First-principles data

crystal & case & method & remark & d(Y–C) to the closest C atom [angstrom] & interatomic distance r(Y–C) to the 2nd through 3rd closest C atoms [angstrom] & Y–C distance (4th nearest C atom) [angstrom] \\
\hline
diamond (C) & substitutional Y, charge +1 & r2SCAN & rough, as its electronic state depends on the k-points; its structure depends on the supercell's size & 1.91 & 1.99 & 2.01 \\